Simulation summary

Y6LaSbO12 (space group R-3) was studied in optB86b-vdW (remark: doubtful: it includes the strain energy of another functional's geometry), where its mixing energy relative to Y3SbO6 and Y3LaO6 in the R-3 structure equals 8.040 meV/atom.